DFT results

formula; symmetry; system; functional; remark; result
amorphous SiO2 with 4.1×10¹⁴ OH/cm²; -; "reaction O-[C6H15Si]* + MoCl5 → O-MoCl4* + [C6H15Si]Cl at a full inhibitor layer of butyl(dimethylamino)dimethylsilane (bound by SiMe2(nBu)(NMe2) + H* → SiC6H15* + C2H7N; 2.1 per nm²), less one molecule per cell,, slab cell with a surface area of 1.45 nm²"; optB88-vdW//r²SCAN+rVV10; "not checked against measurements; one patch of a glass that a learned potential made; the slab has a lower form"; "transition-state energy referenced to the reactants at infinite separation 1.16 eV; barrier height measured from the adsorbed state 2.07 eV; final-state energy with products adsorbed, relative to reactants at infinite separation -0.06 eV; reaction energy including product desorption, relative to the separated reactants 0.32 eV"
solid Ti(C7H9N)Br4 (C7H9N has SMILES Cc1cccc(C)n1); -; crystalline molecular solid of C2 symmetry, 2 formula units per primitive unit cell; rev-vdW-DF2; "this method missed its lab check on differences between like compounds; probably too high, as the crystal has no thermal expansion or disorder"; solid-to-vapor entropy change at 1 bar and 298 K 210 J/(mol K)
gas-phase dissociative electron attachment e⁻ + SiH3CH2SiH2Me → SiH3CH2SiH2 + CH3⁻; -; parent molecule: 1,3-disilabutane; B2GP-PLYP-D3(BJ)//ωB97X-D3(BJ); not checked against measurements; 0 K thermochemical threshold energy 3.75 eV
4H-SiC; P6_3mc; hydrogen–hydrogen complex (H_i–H_i), 4H polytype, charge 0, C3v symmetry, local vibrational mode: the 2nd highest of 3, mainly a rattling of the whole H2 molecule, 2-fold degenerate; PBEsol at r²SCAN's lattice; -; harmonic wavenumber 1294 cm-1
a-InGaZnO4 surface, OH coverage 6.9 nm⁻²; -; reaction O-H* + WF6 → O-WF5* + HF (first ligand exchange), lateral cell area of 1.16 nm²; ωB97M-V//r²SCAN+rVV10; "not checked against measurements; one patch of a glass that a learned potential made; other bonds change too"; "pre-reaction adsorption energy, negative when bound -1.80 eV; E_rxn (separated products vs. separated reactants) -0.91 eV; energy of the adsorbed products relative to the separated reactants, before desorption -1.69 eV; energy of desorption of the gaseous product 0.77 eV"
isolated He⁰–Co⁰ atom pair; -; energies in the center-of-mass system, classical scattering by the repulsive branch of the lowest state identified; scalar-relativistic CCSD(T); "not checked against measurements; less sure, as one determinant describes the pair poorly"; "momentum-transfer cross section at 100 eV 1.13 Å²; momentum-transfer cross section at 300 eV 0.549 Å²; momentum-transfer cross section at 1000 eV 0.221 Å²; momentum-transfer cross section at 3000 eV 0.0777 Å²"
zinc-blende CdTe; F-43m; As on Te's site next to interstitial H, charge 0, C3v symmetry, local vibrational mode: the 2nd highest of 3, a bend or wag of H across its bond to As, 2-fold degenerate; HSE06 at r²SCAN's lattice; -; harmonic vibrational frequency (64-site supercell, single k-point) 447 cm-1
gas-phase dissociative ionization e⁻ + GaMePh → GaPh + CH3⁺ + 2 e⁻; -; -; ωB97M-V//ωB97X-D3(BJ); not checked against measurements; 0 K thermochemical threshold energy 11.10 eV
single interstitial Na atom in a-Si4O5N2; -; Fermi energy at midgap; PBEsol on r²SCAN geometries; "not checked against measurements; a learned potential made the glass"; q of the most stable charge state 1 e
isolated Mg⁰–Ar⁰ atom pair; -; lowest state found, E(AB) − E(A) − E(B); scalar-relativistic LDA; not checked against measurements; "interatomic potential energy U(r) at r = 0.125 Å 10880.5 eV; interatomic potential energy U(r) at r = 0.15 Å 7969.4 eV; interatomic potential energy U(r) at r = 0.2 Å 4627.5 eV; interatomic potential energy U(r) at r = 0.25 Å 2906.4 eV; interatomic potential energy U(r) at r = 0.3 Å 1955.6 eV; interatomic potential energy U(r) at r = 0.35 Å 1398.0 eV"
W; Im-3m; (5 5 -2) surface, unreconstructed (110) vicinal; r²SCAN+rVV10 on rescaled PBEsol geometries; not checked against measurements; E_vac − E_F 4.48 eV
β-Si3N4(0001) with 6.0 NH2 and 6.0 NH per nm²; -; "reaction N-SiH2(NEt2)* + H → N-SiH2(NEtCHMe)* + H2 (hydrogen abstraction by a radical; following N-H* + SiH2(NEt2)2 → N-SiH2(NEt2)* + HNEt2; the grafted Si is bonded to one NH of the surface), 1.50 nm² cell"; RPBE//r²SCAN+rVV10; not checked against measurements; "pre-reaction adsorption energy, negative when bound 0.02 eV; E_rxn (separated products vs. separated reactants) -0.74 eV; energy of the adsorbed products relative to the separated reactants, before desorption -0.73 eV; energy of desorption of the gaseous product -0.01 eV"
p(2×2) asymmetric-dimer reconstruction of clean Si(100); -; O atom (bonded to C, and to Si of the surface) of intact adsorbed HCHO, adsorption density 0.85 nm⁻²; r²SCAN ΔSCF on r²SCAN+rVV10 geometries; -; O 1s core ionization energy (relative to the vacuum level of the surface with no adsorbate, calibrated using one experimental peak) 536.19 eV
alpha-Pt2Si; -; -; r²SCAN+rVV10//rev-vdW-DF2; not checked against measurements; "Δ_fG at T = 200 °C within the harmonic approximation -0.748 eV per atom; Δ_fG at T = 300 °C within the harmonic approximation -0.747 eV per atom; Δ_fG at T = 400 °C within the harmonic approximation -0.747 eV per atom"
OH adsorbed on hydroxylated rutile SnO2(110), with 4.7 terminal OH and 4.7 bridging OH per nm²; -; coverage 0.78 per nm², reacted: OH2 (with H from the surface, unbound); RPBE-D3//r²SCAN+rVV10; "not checked against measurements; depends on the slab's thickness; other products may be lower"; energy change on reactive adsorption of the gas-phase molecule (negative if exothermic) -0.64 eV
dissociation step *Ti(NH)Cl4 → *TiCl4 + *NH on the (100) facet of TiN terminated by both N and Ti; -; -; RPBE//rev-vdW-DF2; this method puts whole depositions too far uphill; Δ_rE for separately adsorbed species 0.30 eV